First-principles data

Calculations on an O atom (bonded to 2 In, 1 Ga and 1 Zn at 1.98 to 2.16 Å) in In-Ga-Zn oxide (amorphous, 3:2:1 metal atomic ratio) (defect-free, quenched sample 6) with r2SCAN (remark: such values missed their lab check; a learned potential made the glass; the sign means little, as η is near 1) yield a ¹⁷O QCC (C_Q) of 1.71 MHz and an asymmetry η_Q of the quadrupole coupling tensor of 0.93.
Calculations on vacancy-mediated Au diffusion in W₂C (#162) (on W's site, paired with a vacancy of W) with RPBE on r2SCAN geometries (remark: the same calculation in r2SCAN missed its lab check) yield an activation energy of diffusion at a fixed vacancy concentration of 2.67 eV.
With HSE06-D3(BJ)//r2SCAN+rVV10, we obtain for the reaction Cu(SCH3)* + Cl* → Cu vacancy + CuCl(SCH3)(g) at a top Cu atom (originally bonded to 4 Cl) on CuCl₂(001) facet (1.67 nm² cell) (remark: not checked against measurements; a lower magnetic state may exist; its electronic state is in doubt) an E_des(etch product) of 3.82 eV.
Calculations on an O atom (bonded to 3 In; 3.15 Å from the defect) at an O vacancy holding two H (charge 0; as two H on metals; the missing O was bonded to 1 In and 3 Zn; nearest metals In at 2.0 Å, Zn at 2.1 Å, Zn at 2.1 Å, Zn at 2.3 Å and In at 3.3 Å) in a-InZnO (In:Zn = 1:3) with r2SCAN (remark: such values missed their lab check; a learned potential made the glass) yield a ¹⁷O QCC (C_Q) of 4.70 MHz and an asymmetry η_Q of the quadrupole coupling tensor of 0.73.
With TASK, we obtain for a near-interface Ga vacancy, HfO₂ on (110) GaAs (5.0 Å into the GaAs from interface 2, the lower (110) face of GaAs against HfO2, at a site bonded to 4 As) (remark: one site in one model; shallow levels aren't counted; the defect moves or rebonds away from this site; a broken-symmetry spin state) a stable charge state at the VBM of GaAs of 1 e and a stable charge state at the CBM of GaAs of -3 e.
Calculations on the electron-attachment-induced fragmentation of vapor-phase BH₂(NiPr₂) into BH(NiPr₂)⁻ and neutral H with CCSD(T)//ωB97X-D3(BJ) (remark: not checked against measurements) yield a thermochemical reaction threshold ΔE(0 K) of 4.45 eV.
With RPBE + transition-state theory with a kT/h prefactor, we obtain for an arsenic dangling bond backed by two Ga atoms and one As atom, near an Al₂O₃/GaAs(001) (As-terminated) interface (1.2 Å into the GaAs from interface 1, the upper As-terminated (001) face of GaAs against Al2O3, total charge 0, reaction: As-H → bare As + H in a nearby bond) (remark: one path at one site in one model; the products have a lower arrangement; not checked against measurements) a log10(k_rev/s⁻¹) with zero-point energy correction at 125 °C of 5.0 and a log10(k_rev/s⁻¹) with zero-point energy correction at 400 °C of 8.5.
With r2SCAN+rVV10, we obtain for a Mg adatom on Ir(111) (unreacted with the surface) (remark: this method missed its lab check) an adatom binding energy E_b, free-atom reference (positive = bound) of 2.99 eV.
With TASK, we obtain for interstitial oxygen near the interface between amorphous Al₂O₃ and the underlying amorphous In₃GaZn₂O₈ (1.4 Å into the amorphous Al2O3 from interface 2, bonded to 1 Al + 2 O at charge +2, bonded to 3 Al + 1 In at charge -2) (remark: one site in one model; the glass itself may hold the carrier; includes a wider rearrangement of the stack; the same calculation in HSE06 missed its lab check) a trap energy E_T − E_V for the 0/-2 transition, with respect to the a-In₃GaZn₂O₈ valence band of 0.45 eV.
Calculations on initially adsorbate-free monoclinic WO₃(001) after uptake of 1.8 HF per nm² (1.08 nm² cell) with r2SCAN+rVV10 yield a number of back bonds broken in the simulation cell of 0.
Calculations on Si(OEt)4 adsorbed on bare monoclinic HfO2(001) (coverage 0.95 per nm², intact) with r2SCAN+rVV10 (remark: partly dissociated, with a bond stretched by over 18%; the surface is metastable, as it has a lower form; at best metastable, as a reacted form is lower in r2SCAN+rVV10) yield a net charge of the adsorbed species by Bader partitioning of 0.11 e and an adsorption-induced change in vacuum level, ΔE_vac of -1.14 eV.
With LC-ωPBE-D3(BJ)/SMD//B3LYP-D4, we obtain for the Si-Si bond rupture of SiH(OH)-Si under attack by water (with help from NH₃) in aqueous solution, on an edge of a ten-atom cage of silicon with H caps, as on a (100) face (cluster model) (3 further explicit waters, etchant at 1 mol/L, direct path with no adduct) (remark: this method missed its lab check; the change with temperature is unreliable) a log10 of the Eyring rate constant per bond (s⁻¹) at 80 °C and 1 M etchant of 3.7.